Simulation summary

According to r2SCAN meta-GGA, Cu₅In₄Co [P3m1] (at the lattice parameters of CoAg₄Cu₅) has a density of states within about 0.2 eV of the Fermi energy of 0.399 states/eV per atom and a maximum spin magnetic moment on a single atom of 1.653 μ_B.
According to r²SCAN+D3(BJ), VClBr3 [Pmn21] (at 1 GPa) (remark: doubtful: the run may have ended in a false, metastable or unconverged electronic or spin state) has a density of states within about 0.2 eV of the Fermi energy of 0.870 states/eV per atom and a maximum spin magnetic moment on a single atom of 1.130 μ_B.